Simulation summary

With r²SCAN+rVV10, we obtain for OsCs₂O₄ in Cmcm a valence-band separation E_v1 − E_v2 within the VBM spin channel of 0.01 eV.
With DFT-r2SCAN, we obtain for IrRhMnW in Pmmm a magnetization M of 0.50 Bohr magnetons per atom.
Calculations on MgCu2Au8 in C2/m with DFT-r2SCAN (remark: metallic, and in good metals electrons carry most of the heat) yield a B/G ratio of 5.06, a longitudinal elastic wave velocity (v_l) of 3.37 km/s, a transverse acoustic velocity of 1.33 km/s, an average acoustic velocity of 1.51 km/s, a Debye temperature T_D of 177 K and a κ_ph,min of 0.52 W/mK.
With DFT-r2SCAN, we obtain for Fe₂TaB in Cmcm a Ta 5d electron count per atom (filled states) of 4.0, a barycentre of the filled part of the Ta 5d band referenced to the Fermi energy of -2.95 eV, a Fe 3d electron count per atom (filled states) of 6.7, a barycentre of the filled part of the Fe 3d band referenced to the Fermi energy of -2.63 eV, a B 2p electron count per atom (filled states) of 2.8 and a barycentre of the filled part of the B 2p band referenced to the Fermi energy of -4.27 eV.
With DFT-r2SCAN, we obtain for Ga₃Pt₄ScLa₂ in P4̄m2 an interband ε_2 at 0.5 eV of 82, an interband ε_2 at 0.75 eV of 50, an interband ε_2 at 1 eV of 35, an interband ε_2 at 1.25 eV of 27, an interband ε_2 at 1.5 eV of 18 and an interband ε_2 at 2 eV of 13.
With DFT-HSE06, we obtain for Hf3CN2 in Immm a calculated E_gap of 0.00 eV.
With DFT-r2SCAN, we obtain for In₂Ag₉Sr₃ in Immm a ħω_p of 4.16 eV, an rms electron group velocity at E_F of 5.88 ×10⁵ m/s, a ρ·λ of 18.5 ×10⁻¹⁶ Ω m², a minimum plasma frequency of 3.58 eV, a max. plasma freq. of 4.92 eV and a resistivity–mean free path product along the best axis of 13.8 ×10⁻¹⁶ Ω m².
With DFT-r2SCAN, we obtain for Tl2Ti4O9 in C2/m an average QTAIM atomic volume of Tl of 28.2 Å³, an average QTAIM atomic volume of Ti of 7.1 Å³ and an average QTAIM atomic volume of O of 13.9 Å³.